Simulation summary

We ran SevenNet-l3i5 (machine-learned potential) on the Nb-Zn-Mg compound NbZn2Mg [#123] and found that its lowest zone-center optical phonon frequency (negative if imaginary) is 113.8 cm-1. We ran PET-MAD-S 1.6 (machine-learned potential) on ScZrN (scandium zirconium nitride) [#187] (-0.75% biaxial strain in the (11-20) plane) and found that its lowest zone-center optical phonon frequency (negative if imaginary) is 70.21 cm-1. We ran MACE-MPA-0 (machine-learned potential) on Sr2Al3Ge (strontium aluminum germanide) [#166] and found that its lowest zone-center optical phonon frequency (negative if imaginary) is 103.2 cm-1. We ran DFT (PBEsol) on the Cu-Ni-Sn compound Cu3Ni3Sn2 [#69] (-3% biaxial strain in the (100) plane) and found that its lowest zone-center optical phonon frequency (negative if imaginary) is 75.23 cm-1. When InGa5Sb6 [P3m1] (-2% biaxial strain in the (10-10) plane) is calculated with PET-OMat-S (machine-learned potential), the lowest zone-center optical phonon frequency (negative if imaginary) is 24.00 cm-1. When CdBe3S3Se [#25] (-3% uniaxial strain along [100]) is calculated with MACE-MPA-0 (machine-learned potential), the lowest zone-center optical phonon frequency (negative if imaginary) is 67.14 cm-1. We ran DFT (PBEsol) on stannite Cu2HgSnSe4 [#121] (+1% uniaxial strain along [110]) and found that its lowest zone-center optical phonon frequency (negative if imaginary) is 35.76 cm-1. When K2AlH5 (potassium aluminum hydride) [#123] is calculated with PET-OMAD-S (machine-learned potential), the lowest zone-center optical phonon frequency (negative if imaginary) is 102.6 cm-1. When ZnMoO4 (zinc molybdenum oxide) [#88] is calculated with PET-MAD-S 1.6 (machine-learned potential), the lowest zone-center optical phonon frequency (negative if imaginary) is -42.23 cm-1. We ran hybrid DFT (HSE06) on Ti3Ir2NiAl3 [P-62m] and found that its lowest zone-center optical phonon frequency (negative if imaginary) is 106.3 cm-1. When Ga2AlN2P [#44] (+1% biaxial strain in the (100) plane) is calculated with DFT (r2SCAN), the lowest zone-center optical phonon frequency (negative if imaginary) is 156.8 cm-1. When A15 Ta3Au (+1% biaxial strain in the (001) plane) is calculated with HSE12, the lowest zone-center optical phonon frequency (negative if imaginary) is 74.22 cm-1. When hexagonal gallium mononitride (+3% biaxial strain in the (10-10) plane) is calculated with GFN1-xTB (tight binding), the lowest zone-center optical phonon frequency (negative if imaginary) is 98.64 cm-1. We ran DFT (PBEsol) on the V-Cu compound V3Cu [#65] and found that its lowest zone-center optical phonon frequency (negative if imaginary) is 94.46 cm-1. We ran PET-MAD-S 1.6 (machine-learned potential) on the Cu-Ag compound Cu3Ag [#139] (on the lattice of Cu3In) and found that its lowest zone-center optical phonon frequency (negative if imaginary) is 100.7 cm-1. We ran DFT (r2SCAN) on BiTlF6 (bismuth thallium fluoride) [#148] (-1.2% biaxial strain in the (10-10) plane) and found that its lowest zone-center optical phonon frequency (negative if imaginary) is 53.84 cm-1, its direction-averaged optical dielectric constant is 2.901 and its directionally averaged long-wavelength refractive index is 1.703.